Computed values

| Formula | Space group | System | Theory | Remark | Result |
|---|---|---|---|---|---|
| rhombohedral SnZnTe2 | #166 | (1,1) superlattice | SCAN | doubtful: it includes the strain energy of another functional's geometry | E_f -0.16 eV atom⁻¹ |
| tetragonal NiPt3Fe2 | #123 | - | PET-OMat-S (machine-learned potential) | - | G_VRH 84.38 GPa; Hill-averaged Young's modulus 217.5 GPa; C11 314.0 GPa; C12 55.58 GPa; C13 136.5 GPa; C33 262.6 GPa |